Simulation summary

Task: estimate the DFT-r2SCAN result for a N dopant on an O site paired with a Mg dopant on a Si site (N_O–Mg_Si) in quartz (silicon(IV) oxide) in P3221, no. 154 (remark: Mg_Si–N_O can rearrange into a lower defect).
Answer: transition level above valence band (+2/+1) 1.00 eV, transition level above valence band (+1/0) 1.54 eV, transition level above valence band (0/-1) 2.46 eV and transition level above valence band (-1/-2) 3.82 eV

Q: What does r2SCAN with HSE06 band edges give for a F dopant on an O site (F_O) in H-lanthanum orthoborate (Wyckoff position 4f (0.34, 0.02, 0.67))?
A: The transition level above valence band (+1/-1) is 4.63 eV and the transition level below conduction band (+1/-1) is 1.63 eV.

Task: estimate the r2SCAN with HSE06 band edges result for a Be dopant on an Al site (Be_Al) in CaTi2O4-type magnesium aluminium oxide (remark: further charges may be stable).
Answer: transition level above valence band (0/-1) 1.88 eV and transition level below conduction band (0/-1) 5.24 eV

Task: estimate the r2SCAN with HSE06 band edges result for a Ge vacancy defect (Vac_Ge) in tetragonal Ag2MgGeS4 in I-4, no. 82.
Answer: transition level above valence band (+2/+1) 0.83 eV and transition level below conduction band (+2/+1) 1.60 eV